Computed values

CrLi$_{2}$O$_{4}$ in Cmcm by PET-OMAD-S (machine-learned potential) → K$_{0}$ 54 GPa
LiNbO3-type MgO$_{3}$Si by PBEsol → K$_{0}$ 233 GPa [experiment: MgO3Si (Ca-poor pyroxene): bulk modulus = 108 GPa (adiabatic)]
O$_{8}$Si$_{3}$Sn in P2 by MACE-MPA-0 (machine-learned potential) → K$_{0}$ 268 GPa
In$_{3}$N$_{8}$Sc$_{3}$Y$_{2}$ in Pmm2 by PET-OMat-S (machine-learned potential) → K$_{0}$ 166 GPa
BaO$_{6}$SrTiZr in F-43m by PBEsol+U → K$_{0}$ 173 GPa
MnSb$_{2}$Ti in P-3m1 by MACE-MPA-0 (machine-learned potential) → K$_{0}$ 59 GPa
Cd$_{2}$SSe in Cm by PET-OMAD-S (machine-learned potential) → K$_{0}$ 55 GPa
MgZnO2 in P3m1 by MACE-MPA-0 (machine-learned potential) → K$_{0}$ 126 GPa
AlB$_{3}$P$_{4}$ in P-43m by revPBE+D3 → K$_{0}$ 132 GPa
C$_{2}$SiW in R3m by PET-OMAD-S (machine-learned potential) → K$_{0}$ 229 GPa
NbO$_{8}$Ti$_{2}$W in Immm by SevenNet-l3i5 (machine-learned potential) → K$_{0}$ 197 GPa
CoFe$_{3}$ in Immm by PET-OMat-S (machine-learned potential) → K$_{0}$ 163 GPa